Calculated properties

- ordered KNaS0.5Te0.5 (P4mm): DFT-PBEsol bulk modulus 21 GPa
- Ga4PAs2Bi (Amm2): PET-OMAD-S (machine-learned potential) bulk modulus 58 GPa
- ScAgGaSn (Pmmm): DFT-PBEsol bulk modulus 87 GPa
- Au4PdIn (C2/m): PET-OMat-S (machine-learned potential) bulk modulus 124 GPa